Simulation summary

* Cd3ZnS3Se [Amm2], Mn substituting for Zn, 1 in 4: r2SCAN+rVV10 total spin magnetic moment of the cell 5 μ_B, max. atomic spin moment m$_s$ 4.424 μ_B
* 3R-MoS2 [R3m], Si substituting for Mo, 1 in 12: optB88-vdW (remark: doubtful: the moment doesn't fit the electron count, so bands are partly filled on this k-mesh) total spin magnetic moment of the cell 1.629 μ_B, max. atomic spin moment m$_s$ 0.206 μ_B
* Ge1 O3 Zn1 [Pnma], Ag$_{\mathrm{Ge}}$ center, 1 in 8: LDA total spin magnetic moment of the cell 1 μ_B, max. atomic spin moment m$_s$ 0.286 μ_B
* Ga6 P1 Sb5 [P3m1], neutral V$_{\mathrm{Sb}}$ center (site 1 of 5), 36-atom cell: r²SCAN (remark: doubtful) total spin magnetic moment of the cell 0.981 μ_B, max. atomic spin moment m$_s$ 0.116 μ_B
* ZnMoO4 [P2/c], Rh substituting for Zn, 1 in 4: PBEsol (remark: doubtful: the moment doesn't fit the electron count, so bands are partly filled on this k-mesh) total spin magnetic moment of the cell 0.672 μ_B, max. atomic spin moment m$_s$ 0.172 μ_B
* Ca3 N3 V1 [Cmcm], Pb$_{\mathrm{V}}$ center, 1 in 4: WC total spin magnetic moment of the cell 0.989 μ_B, max. atomic spin moment m$_s$ 0.405 μ_B
* Bi1 O3 Y1 [R3c], Br$_{\mathrm{O}}$ center, 8.33% Br: r²SCAN total spin magnetic moment of the cell 0.998 μ_B, max. atomic spin moment m$_s$ 0.385 μ_B
* As1 F6 H1 K2 [P1], neutral V$_{\mathrm{F}}$ center (site 2 of 6), 30-atom cell: PBEsol total spin magnetic moment of the cell 1 μ_B, max. atomic spin moment m$_s$ 0.205 μ_B
* Br6 Cs2 Mn1 Sr1 [P$\bar{3}$m1], neutral Sr$_{\mathrm{i}}$ center, 30-atom cell: PBEsol total spin magnetic moment of the cell 13 μ_B, max. atomic spin moment m$_s$ 4.239 μ_B
* Hf3 N2 O3 [Cm], Se$_{\mathrm{N}}$ center (site 1 of 4), 1 in 8: TM total spin magnetic moment of the cell 0.999 μ_B, max. atomic spin moment m$_s$ 0.148 μ_B
* Ba1 O6 Sc2 Sr2 [I4/mmm], Bi$_{\mathrm{Sr}}$ center, 1 in 6: r2SCAN+D3(BJ) (remark: doubtful) total spin magnetic moment of the cell 0.125 μ_B, max. atomic spin moment m$_s$ 0.004 μ_B
* rhombohedral Al$_4$C$_3$, substitutional vanadium impurity at the Al site (4-fold site), 1 in 36: AM05 total spin magnetic moment of the cell 1.932 μ_B, max. atomic spin moment m$_s$ 1.306 μ_B
* F6 Hf1 Mn1 [Fm$\bar{3}$m], neutral Hf$_{\mathrm{i}}$ center, 32-atom cell: PBEsol+SOC (remark: doubtful: the moment doesn't fit the electron count, so bands are partly filled on this k-mesh) total spin magnetic moment of the cell 21.84 μ_B, max. atomic spin moment m$_s$ 4.568 μ_B, maximum absolute site-resolved orbital moment m$_{orb}$ 1.084 μ_B
* Co5 Ir1 [P$\bar{6}$2m], Zn$_{\mathrm{Co}}$ center (next to 9 Co and 3 Ir), 1 in 30: r²SCAN (remark: doubtful) total spin magnetic moment of the cell 56.13 μ_B
* Ba1 Cr2 O8 Tl2 [R$\bar{3}$m], neutral Ba$_{\mathrm{i}}$ center, 26-atom cell: r²SCAN total spin magnetic moment of the cell 2 μ_B, max. atomic spin moment m$_s$ 0.799 μ_B
* Al1 As2 In2 P1 [P3m1], neutral In$_{\mathrm{As}}$ center (site 2 of 4), 48-atom cell: PBEsol (remark: doubtful) total spin magnetic moment of the cell 0.208 μ_B, max. atomic spin moment m$_s$ 0.025 μ_B